First-principles data

SevenNet-0 (machine-learned potential) run on Pd₆GeSi₂ (P-62m, #189) (remark: doubtful: it relaxed to a cell whose proportions differ from the given one's by over 8%) finished: volume = 15.0 Å³/atom
LAK run on Al₅In (P4/mmm, #123) finished: volume = 17.7 Å³/atom
DFT-PBEsol run on Al₂InSbAs₂ (Cm, #8) finished: volume = 26.5 Å³/atom
WC run on AuCaBaP (F-43m, #216) finished: volume = 26.0 Å³/atom
r2SCAN+D3(BJ) run on AuAgRb₂S₂ (P-6m2, #187) finished: volume = 26.2 Å³/atom
r2SCAN+D3(BJ)-ATM run on antifluorite magnesium germanide finished: volume = 21.2 Å³/atom
HSE12s run on CuNiCaSi₂ (I-4m2, #119) finished: volume = 15.7 Å³/atom
DFT (LDA) run on LaTiBN (P4/nmm) (remark: doubtful) finished: volume = 14.4 Å³/atom
DFT-r2SCAN run on SnMgCl₆ (R-3, #148) finished: volume = 23.8 Å³/atom
PET-MAD-S 1.6+D3(BJ) (machine-learned potential) run on Hg4SeSPo2 (I-4) finished: volume = 32.2 Å³/atom
DFT-PBEsol run on LuNaO₂ (I4₁/amd, #141) finished: volume = 12.7 Å³/atom
r2SCAN+rVV10 run on PtTa₅ (Cmmm, #65) finished: volume = 17.2 Å³/atom